{"formula": "Hf3NiRh2Ga3", "sg": "P-62m", "xc": "r2SCAN meta-GGA", "plasma energy [eV]": 2.55, "RMS Fermi velocity [×10⁵ m/s]": 3.10, "λ × ρ0 [×10⁻¹⁶ Ω m²]": 27.1, "minimum plasma frequency [eV]": 1.39, "max. plasma freq. [eV]": 3.95, "product of resistivity and electron mean free path along the most favourable axis [×10⁻¹⁶ Ω m²]": 12.3}
{"formula": "Al3BaIr", "sg": "Pm-3m", "xc": "r2SCAN meta-GGA", "plasma energy [eV]": 2.61, "RMS Fermi velocity [×10⁵ m/s]": 5.90, "λ × ρ0 [×10⁻¹⁶ Ω m²]": 43.5}
{"formula": "Mg3Sc3Zn2", "sg": "R3m", "xc": "r2SCAN meta-GGA", "plasma energy [eV]": 3.01, "RMS Fermi velocity [×10⁵ m/s]": 3.33, "λ × ρ0 [×10⁻¹⁶ Ω m²]": 20.2, "minimum plasma frequency [eV]": 2.80, "max. plasma freq. [eV]": 3.40, "product of resistivity and electron mean free path along the most favourable axis [×10⁻¹⁶ Ω m²]": 15.1}
{"formula": "MgNi3", "sg": "R-3m", "xc": "r2SCAN meta-GGA", "plasma energy [eV]": 4.18, "RMS Fermi velocity [×10⁵ m/s]": 3.37, "λ × ρ0 [×10⁻¹⁶ Ω m²]": 10.9, "minimum plasma frequency [eV]": 3.88, "max. plasma freq. [eV]": 4.33, "product of resistivity and electron mean free path along the most favourable axis [×10⁻¹⁶ Ω m²]": 10.5}
{"formula": "ordered La3AsTe0.5Se1.5", "sg": "C2/m", "xc": "r²SCAN+rVV10", "plasma energy [eV]": 3.52, "RMS Fermi velocity [×10⁵ m/s]": 5.63, "λ × ρ0 [×10⁻¹⁶ Ω m²]": 23.5, "minimum plasma frequency [eV]": 3.17, "max. plasma freq. [eV]": 3.84, "product of resistivity and electron mean free path along the most favourable axis [×10⁻¹⁶ Ω m²]": 20.4}
{"formula": "Cs2F6RbZn", "sg": "Fm-3m", "xc": "r2SCAN meta-GGA", "plasma energy [eV]": 1.13, "RMS Fermi velocity [×10⁵ m/s]": 1.21, "λ × ρ0 [×10⁻¹⁶ Ω m²]": 48.1, "current spin polarization [%]": -100}
{"formula": "Ca2Au3Ga", "sg": "Fmmm", "xc": "r2SCAN meta-GGA", "plasma energy [eV]": 4.99, "RMS Fermi velocity [×10⁵ m/s]": 6.68, "λ × ρ0 [×10⁻¹⁶ Ω m²]": 15.1, "minimum plasma frequency [eV]": 4.93, "max. plasma freq. [eV]": 5.05, "product of resistivity and electron mean free path along the most favourable axis [×10⁻¹⁶ Ω m²]": 13.8}
{"formula": "HfNTi", "sg": "P3m1", "xc": "r2SCAN meta-GGA", "plasma energy [eV]": 3.88, "RMS Fermi velocity [×10⁵ m/s]": 3.08, "λ × ρ0 [×10⁻¹⁶ Ω m²]": 11.3, "minimum plasma frequency [eV]": 3.81, "max. plasma freq. [eV]": 4.01, "product of resistivity and electron mean free path along the most favourable axis [×10⁻¹⁶ Ω m²]": 10.7}